Task: estimate the r²SCAN+rVV10 result for RbLi4AsI2 (P4/mmm).
Answer: bulk modulus B 22 GPa

Task: estimate the r2SCAN result for a (001)-oriented CaNi5Pt42 surface (C2/m).
Answer: surface energy 1.2 J m⁻²

Task: estimate the PBEsol result for Dy5Sc3Ir2In2 (F-43m).
Answer: bulk modulus B 76 GPa

Q: What does PBEsol give for MgTi2O4 (Cmcm)?
A: The atomic volume is 10 Å3/atom.

Task: estimate the r2SCAN result for Y2Sc3Ru4 (I4/mmm).
Answer: total magnetic moment per atom 0.0 μ_B/atom

Task: estimate the r2SCAN result for ZrCuH (P4/nmm).
Answer: modulus of elasticity in shear 59 GPa and Young modulus 155 GPa

Task: estimate the r²SCANh result for Ag31Cu(SO4)8Te8 (P1).
Answer: calculated E_g (with SOC) 1.64 eV, ρ_calc 6.48 g/cm3 and E_compound − E_competing phases 5 meV/atom

Q: What does r²SCAN0 give for Er8AgAl7O24 (P-1) (remark: 4f levels left out)?
A: The calculated bandgap is 3.5 eV.

Q: What does derived from HSE06, and from the study of doping limits (r²SCAN, against HSE06's band edges) give for Li2MgGa4Te8 (P1)?
A: The energy difference between the n-type and p-type doping limits is 0.56 eV.

Task: estimate the r²SCAN+rVV10 result for KLaIn2Pb2 (I4/mmm).
Answer: ρ_calc 7.70 g/cm3, E_compound − E_competing phases 71 meV/atom, cohesive energy (E_coh) 3.22 eV atom⁻¹ and DOS(E_F) 0.59 per eV per atom

Q: What does r²SCAN+rVV10 give for BeHgGe2As4 (I-4)?
A: The ρ_calc is 6.13 g/cm3, the E_compound − E_competing phases is 60 meV/atom and the cohesive energy (E_coh) is 3.21 eV atom⁻¹.

Task: estimate the r²SCAN+rVV10 result for Mg3S8 (R-3).
Answer: atomic volume 20 Å3/atom

Q: What does r2SCAN give for WMoNi2P4 (P-6m2)?
A: The atomic volume is 13 Å3/atom.

Q: What does r²SCAN+U give for NiSc2TiO6 (R3) (remark: the magnetic order is undecided)?
A: The max. atomic moment is 1.70 Bohr magnetons, the net magnetization is 0.21 T and the FM stabilisation energy against the most favourable competing order is 0.0 meV per magnetic atom.

Q: What does PBEsol give for U3Hf5C8 (C2/m)?
A: The bulk modulus B is 220 GPa.

Q: What does r2SCAN give for Li3Hf2ZrIr3Si3 (P3m1)?
A: The atomic volume is 15 Å3/atom.

Q: What does r2SCAN give for a (110)-oriented ordered inverse spinel Mg2MnO4 surface (on: anion)?
A: The anion-site hydrogen adsorption energy ΔE_ads is -0.76 eV.

Task: estimate the r²SCAN+rVV10 result for Pr2SeS2 (Pnma).
Answer: atomic volume 25 Å3/atom

Q: What does r2SCAN give for a (121)-oriented ZnGaAlO4 surface (Imma) (remark: may be polar)?
A: The surface energy is 1.7 J m⁻².

Q: What does r2SCAN give for Fe5Al6 (Immm)?
A: The modulus of elasticity in shear is 79 GPa and the Young modulus is 198 GPa.

Q: What does G₀W₀@r²SCAN (with r²SCAN's spin-orbit coupling added) give for CuAu-I-type Ga2SbAs?
A: The calculated smallest direct gap from G0W0 with spin-orbit coupling is 0.51 eV and the calculated E_g,dir − E_g (G0W0+SOC) is 0.00 eV.

Q: What does r2SCAN give for Sr2AgSF3 (P4/nmm)?
A: The atomic volume is 18 Å3/atom.

Task: estimate the r²SCAN+rVV10 result for Ga4SbAsP2 (Pc).
Answer: ρ_calc 4.95 g/cm3 and cohesive energy (E_coh) 3.52 eV atom⁻¹

Q: What does r2SCAN give for GdMgAlO4 (P21/c)?
A: The ρ_calc is 6.27 g/cm3, the E_compound − E_competing phases is 136 meV/atom and the cohesive energy (E_coh) is 6.23 eV atom⁻¹.